Calculated properties

Compound & Symmetry & System & Functional & Conduction-band effective mass [m0] \\
\hline
SnC8Si & P1 & P1 order with 80% unlike pairs & PBE & 0.44 \\
Mg2HfTiO6 & Fm-3m & - & TPSS & 0.28 \\
BaSrTi2O6 & Fm-3m & +1.5% biaxial strain in the (001) plane & PBEsol & 0.57 \\
Sn2GeSiO8 & No. 82 & - & PBEsol & 0.21 \\